B2GP-PLYP-D3(BJ)//ωB97X-D3(BJ) predicts that the gas-phase dissociation tBuBr → tBu + Br (parent molecule: tert-butyl bromide) (remark: not checked against measurements) has a bond dissociation energy (BDE) at 0 K of 2.89 eV. B2GP-PLYP-D3(BJ)//ωB97X-D3(BJ) gives the gas-phase dissociation BF2(NH3) → BF2 + NH3 (remark: not checked against measurements) a bond dissociation energy (BDE) at 0 K of 0.73 eV. B2GP-PLYP-D3(BJ)//ωB97X-D3(BJ) predicts that the gas-phase dissociation GeMeF2 → GeMeF + F (remark: not checked against measurements) has a bond dissociation energy (BDE) at 0 K of 3.88 eV. B2GP-PLYP-D3(BJ)//ωB97X-D3(BJ) gives the reaction MnI(CO)₅(g) → Mn(CO)₅(g) + I(g) (remark: not checked against measurements) a bond dissociation energy (BDE) at 0 K of 1.77 eV. CCSD(T)//ωB97X-D3(BJ) predicts that the gas-phase dissociation Rh(allyl)(CO) → Rh(CO) + allyl (remark: not checked against measurements) has a bond dissociation energy (BDE) at 0 K of 3.06 eV. r2SCAN-D4//ωB97X-D3(BJ) predicts that the reaction HfCl₄(PH₃)(g) → HfCl₃(PH₃)(g) + Cl(g) (remark: not checked against measurements) has a bond dissociation energy (BDE) at 0 K of 5.06 eV. ωB97M-V//ωB97X-D3(BJ) gives the gas-phase dissociation ZnMe2(OMe2) → ZnMe(OMe2) + CH3 (remark: not checked against measurements) a bond dissociation energy (BDE) at 0 K of 3.25 eV. r2SCAN-D4//ωB97X-D3(BJ) predicts that the gas-phase dissociation MgEt(OH) → MgEt + OH (remark: not checked against measurements) has a bond dissociation energy (BDE) at 0 K of 4.51 eV.